* missing O atom near the interface of amorphous HfO2 with amorphous In2O3, 5.4 Å into the a-HfO2 from interface 1: TASK (remark: one site in one model; one charge is only metastable; a nearby site is lower; a lower state of another sort isn't counted; a lower structure may be missing; the same calculation in HSE06 missed its lab check) +2/+1 trap level above the valence band edge of amorphous In2O3 3.36 eV, +2/0 trap level above the valence band edge of amorphous In2O3 3.15 eV